First-principles data

W2N (ditungsten nitride) (P6_3/mmc), +1.5% (10-10) biaxial strain | r2SCAN+SOC | electronic density of states near the Fermi level (within about 0.2 eV): 0.511 states/eV per atom | ΔE vs. the undeformed cell: 10.52 meV/atom | average in-plane stress (σ_xx + σ_yy)/2 (tensile > 0): 9.080 GPa
ZrIr2Cu (P4/mmm) | HSE12s | lowest zone-centre optic mode frequency (negative when imaginary): 109.0 cm^-1
Ca2MgN2 (C2/m), in the Ca2MnN2 lattice | DFT (r2SCAN) | mean nearest-neighbor separation: 2.103 Å | ⟨d_NN⟩ (Mg site, 3-fold coordination): 2.008 Å
BaIn2PbO6 (R-3) | DFT (r2SCAN) | lowest zone-centre optic mode frequency (negative when imaginary): 68.54 cm^-1
VPt2 (I4/mmm) | r2SCAN-L | electronic density of states near the Fermi level (within about 0.2 eV): 0.667 states/eV per atom | mean Fermi speed: 3.286 10⁵ m/s
V2Ru3Cu (P4/mmm) | hybrid DFT (HSE06) (remark: without LO-TO splitting) | top zone-centre optical mode: 365 cm^-1
BiTeS (C2/m) | DFT (PBEsol) | unit-cell parameter a: 15.14 Å | cell length b: 4.244 Å | c: 5.666 Å | crystal density: 6.768 g cm⁻³ | mean nearest-neighbor separation: 2.727 Å | β (conventional cell): 96.32 °
Sn4TiS4Se6 (P3m1), +1.5% (0001) biaxial strain | r2SCAN+D3(BJ) (remark: without LO-TO splitting) | top zone-centre optical mode: 328 cm^-1